{"compound": "TiN(100) (clean surface)", "system": "reaction HBpin → C6H12BO2* + H* (by C-H scission, on the surface's metal atoms; HBpin = pinacolborane), 1.16 nm² cell", "method": "r2SCAN+rVV10", "remark": "this method missed its lab check on barriers", "activation barrier from the adsorbed state [eV]": 2.11, "transition-state energy referenced to the reactants at infinite separation [eV]": 0.33}
{"compound": "a-SiO2 with an OH site density of 4.1 sites/nm²", "system": "reaction O-H* + AlMe3 → O-AlMe2* + CH4 (AlMe3 = trimethylaluminium) at a full inhibitor layer of (dimethylamino)trimethylsilane (bound by SiMe3(NMe2) + H* → SiC3H9* + C2H7N; 2.8 per nm²), less one molecule per cell,, 1.45 nm² cell, gas at 10 Pa", "method": "transition-state theory on HSE06-D3(BJ)//r2SCAN+rVV10", "remark": "not checked against measurements; one patch of a glass that a learned potential made; the slab has a lower form; with estimated vibrations", "Arrhenius activation energy of the reaction from the adsorbed state at 250 °C [eV]": 0.71, "common logarithm of the forward reaction rate coefficient (per second, from the adsorbed state) at 250 °C": 6.2, "log kb (base 10, backward reaction, s⁻¹) at 250 °C": -11.9, "Arrhenius activation energy for desorption of the gaseous product at 250 °C [eV]": 0.11, "base-10 logarithm of the product desorption rate constant in s⁻¹ at 250 °C": 11.8, "log10 of the reactive sticking coefficient at 250 °C": -4.3}
{"compound": "N3Nb4", "space_group": "I4/mmm", "system": "W solute, rich limits set by the pure elements or spontaneous vacancies, ignoring other compounds", "method": "DFT-r2SCAN", "remark": "this method missed its lab check", "activation energy for Nb-vacancy-mediated diffusion at equilibrium under Nb-rich conditions, referenced to the most stable site [eV]": 5.28, "equilibrium Ea for Nb-vacancy-assisted diffusion from the ground-state site, N-rich [eV]": 3.66}
{"compound": "one Ta atom on free-standing monolayer 1H-WSe2 with a vacancy of one W and all its six Se neighbours", "method": "HSE06+rVV10 on r2SCAN+rVV10 geometries", "remark": "the same calculation in r2SCAN+rVV10 missed its lab check; the empty opening is metastable", "E_bind at the most favourable binding site, free-atom reference, positive when bound [eV]": 9.27, "energy of the most strongly bound site measured from the adatom state on the pristine sheet [eV]": -7.42}